formula & symmetry & theory & p-type Fermi-level pinning energy above the valence-band maximum [eV] & n-type doping limit below the conduction band minimum [eV] \\
\hline
orthorhombic BiSbSe3 & Pnma & the study of doping limits (r2SCAN+rVV10, against HSE06's band edges) & 0.00 & 0.20 \\